Simulation summary

[r2SCAN] Cu3Pt3S8 (R-3m): bulk elastic modulus = 59 GPa
[r2SCAN] Y16NiW7O48 (P1) (remark: the magnetic order is undecided): maximum local magnetic moment = 0.62 μB, net magnetization = 0.03 T, E(lowest non-FM order) − E(FM) = 0.0 meV per magnetic atom
[r2SCAN] FeCo5 (P4/mmm): formation energy = -0.07 eV/atom
[r2SCAN] O3Rb3Tl (P21/c), (100) facet: E_surf = 0.27 J m⁻²
[r2SCAN] BiSc6Se3 (P21/m): formation energy = -1.20 eV/atom
[r²SCAN+rVV10] GaHS2 (Pna21): cell volume per atom = 18.7 Å³/atom
[RPBE] Au2Mg5Sr (Immm), (103) facet: RPBE-calculated hydrogen adsorption energy ΔE_H* = -0.194 eV, RPBE E_ad(CO) = -0.27 eV, ΔE(*H) − ΔE(*CO) (GGA-RPBE) = 0.08 eV
[r2SCAN] N3Y2Zr2 (C2/m), point defect O(i): single-atom oxygen binding energy in the host = 5.44 eV, effective volume of one added oxygen atom = -4.7 Å3, change in total magnetic moment of the cell on adding one O atom = 0.00 μB
[r2SCAN] AsHfZr (Pnma): cell volume per atom = 19.5 Å³/atom
[r2SCAN] GaO5SrTa (C2/c), (100) facet: E_surf = 1.08 J m⁻²
[r²SCAN+rVV10] CdCu2In2Se5 (Cm): cell volume per atom = 25.1 Å³/atom
[r²SCAN+rVV10] CdGaNO (Pca21): net spin moment = 0.00 μB/atom
[r2SCAN] AsCo2O5 (I41/amd): contribution of {001} to the surface area of the equilibrium crystal shape (ECS) = 22.7 %
[LDA] CN3Ti4 (Pm-3m): formation energy = -1.87 eV/atom
[r2SCAN] AsCu3SSe3 (Cm): D_calc = 5.41 g/cm³, E_hull (compound itself excluded from the hull) = 13 meV/atom, E_coh per atom = 3.35 eV/atom, DOS(E_F) = 0.20 per eV per atom
[r²SCAN+rVV10] AgN2P (I-42d): cell volume per atom = 10.9 Å³/atom
[r²SCAN+rVV10] AsNb3 (P42/n): shear modulus of elasticity = 70 GPa, E-modulus = 188 GPa
[r²SCAN+rVV10] Ga4Sb2SnTe (I-42m), point defect V(Te)^0, Te-rich conditions: energy of formation = 3.47 eV
[r²SCAN, an upper bound] rhombohedral Ba2BiO6Sb: potential well depth ΔE of the polar state = 0.0 meV/atom, barrier height ΔE for switching the polarization from +P to −P = 0.0 meV/atom
[HSE06] O7Si2Ti2 (C2/m): formation energy = -3.00 eV/atom
[r²SCAN+rVV10] gamma-AlTi (P4/mmm), (110) facet: E_surf = 1.98 J m⁻²
[r²SCAN+rVV10] AuSb4Te7 (P-3m1): D_calc = 7.05 g/cm³, E_hull (compound itself excluded from the hull) = 22 meV/atom, E_coh per atom = 2.81 eV/atom, DOS(E_F) = 0.29 per eV per atom
[the study of a defect (r²SCAN, against HSE06's band edges, with one trapped carrier's self-interaction removed)] Hf3O12Sc4 (P-1), point defect Li(i): mid-gap defect formation energy in the most favourable chemical-potential limit = -0.90 eV, interstitial formation energy at mid-gap (elemental reference) = -1.41 eV
[r²SCAN, against HSE06's band edges] ordered In0.5Ga1.5O3 (P-1), point defect O(i): donor transition level below the conduction band minimum = 2.18 eV, defect acceptor level above the valence band edge = 2.63 eV, depth ΔE of the deepest defect level from the closer of E_c and E_v = 1.58 eV
[r²SCAN+rVV10] N5Sc4Ta (Immm): bulk elastic modulus = 246 GPa
[HSE06] Ag16Al15SbSe8S24 (P1): formation energy = -0.81 eV/atom
[HSE06] GeTe4Tl2Zn (I-42m): calculated energy band gap = 0.92 eV
[derived from HSE06, and from the study of doping limits (r²SCAN, against HSE06's band edges)] CdCu2S2SnTe2 (C2): Fermi energy range ΔE_F between the two doping limits = 0.50 eV
[r²SCAN+rVV10] Cs2GeTe4 (Pnma): cell volume per atom = 39.7 Å³/atom
[HSEsol] stannite Cu2HgGeTe4 (I-42m): calculated energy band gap = 0.40 eV
[HSE06] Ba3Ga2N4 (Pnna): calculated energy band gap = 2.63 eV
[the study of doping limits (r²SCAN+rVV10, against HSE06's band edges)] CdMgSb4Sn2 (I-4): n-type doping limit below the conduction band minimum = -0.18 eV, p-type doping limit relative to the valence band maximum = 0.03 eV